{"formula": "InZr4Te8", "sg": "R-3m", "xc": "r²SCAN+rVV10", "shear modulus G [GPa]": 20.5, "Young's modulus [GPa]": 47.7, "Poisson's ratio σ": 0.16, "ρ [g/cc]": 5.87, "K [GPa]": 20.4, "Ranganathan–Ostoja-Starzewski anisotropy index": 1.5}
{"formula": "C6H14CuN4O12", "sg": "P-1", "xc": "r²SCAN+rVV10", "shear modulus G [GPa]": 11.7, "Young's modulus [GPa]": 30.3, "Poisson's ratio σ": 0.30, "ρ [g/cc]": 2.08, "K [GPa]": 16.4, "Ranganathan–Ostoja-Starzewski anisotropy index": 6.6}
{"formula": "Ti8VBi2", "sg": "C2/m", "xc": "r²SCAN", "shear modulus G [GPa]": 47.9, "Young's modulus [GPa]": 123, "Poisson's ratio σ": 0.29, "ρ [g/cc]": 7.00, "K [GPa]": 94.2, "Ranganathan–Ostoja-Starzewski anisotropy index": 0.18}
{"formula": "VW5Ir6", "sg": "Immm", "xc": "r²SCAN", "shear modulus G [GPa]": 194, "Young's modulus [GPa]": 491, "Poisson's ratio σ": 0.27, "ρ [g/cc]": 20, "K [GPa]": 349, "Ranganathan–Ostoja-Starzewski anisotropy index": 0.77}